crystal & system & theory & remark & core-level Zn 2p3/2 binding-energy shift (relative to the substrate's own line) [eV] \\
\hline
adsorbate-free wurtzite-type ZnO(101̄0) & surface Zn atom (bonded to 3 O, and to Cl of the adsorbate; level with the adsorbate-free surface's top heavy atom; one of 3 alike) beside the adsorbed product of the step SiCl3* → SiCl2* + Cl* (earlier: Si2Cl6 dissociates at its bond to SiCl3; SiCl3 = trichlorosilyl), 0.75 nm⁻² coverage & PBEsol ΔSCF on r2SCAN+rVV10 geometries & its lab check passed, but had no case like this; the product may have lower forms & 0.25 \\